Simulation summary

[r2SCAN with spin–orbit coupling] Fe13Zn3 (Amm2): MAE density = 0.035 MJ/m³, magnetocrystalline anisotropy energy = 0.0033 meV per magnetic atom
[DFT-r2SCAN] Sc4Rh2AuIn (R-3m), 197Au Mössbauer spectrum: Au quadrupole splitting = 0.38 mm/s, principal component of the electric field gradient at the gold site = 3.57 ×10²¹ V/m², η of the EFG at Au = 0.00
[DD-RSH-CAM] matlockite-type strontium fluorochloride (P4/nmm), Tb dopant on a Sr site (Tb_Sr) (remark: further charges may be stable; 4f levels left out): (0/−) acceptor level below the conduction band = 0.30 eV
[r2SCAN+rVV10] Rb8AuI4Cl3 (R-3m), 197Au Mössbauer spectrum: Au quadrupole splitting = -0.32 mm/s, principal component of the electric field gradient at the gold site = -2.98 ×10²¹ V/m², η of the EFG at Au = 0.00
[HSE06 with spin–orbit coupling] ZnS (P3m1), holes: Seebeck coefficient α for a doping density of 1e+18/cm³ at 900 K = 724 uV/K, Seebeck coefficient α for a doping density of 1e+19/cm³ at 900 K = 526 uV/K, Seebeck coefficient α for a doping density of 1e+21/cm³ at 900 K = 152 uV/K
[DFT-r2SCAN] BaIrIn5 (P4/mmm): principal component of the electric field gradient at the iridium site = -1.59 ×10²¹ V/m², η of the EFG at Ir = 0.00
[HSE06 with spin–orbit coupling] grumiplucite (Bi2HgS4), conduction electrons: Seebeck coefficient α for a doping density of 1e+21/cm³ at room temperature = -1 uV/K
[DFT-r2SCAN] Y8PdAu2 (C2/m): Fermi-level density of states g(E_F) in the presence of SOC = 0.75 per eV per atom